DFT results

- monoclinic ZrO2 [P2_1/c], (Cl_O–Al_Zr) defect complex, charge -1, spin 1/2, on the O site with 3 Zr at a mean 2.09 Å, about C1 symmetry, nucleus: Zr with 7 O at 2.05 to 2.30 Å, 3.29 Å from the atom with the most spin: DD-PBE0 on HSE06 geometries (remark: hardly checked against measurements for such a metal; the orbital term is left out, and may be large; the isotropic part lacks core polarization) ⁹¹Zr dipolar hyperfine term T (A∥ = a_iso + 2T) -1.25 MHz
- ordered Hf0.5Zr0.5O2 [Pc], (Sc_Hf–N_O) defect complex, polar orthorhombic phase, Hf and Zr in alternate (001) planes, charge +1, spin 1/2, on the O site with 2 Hf and 1 Zr at a mean 2.11 Å, about C1 symmetry, nucleus: Zr with 7 O at 2.04 to 2.44 Å, 3.25 Å from the atom with the most spin: HSE06 (remark: the isotropic part lacks core polarization) ⁹¹Zr dipolar hyperfine term T (A∥ = a_iso + 2T) -2.07 MHz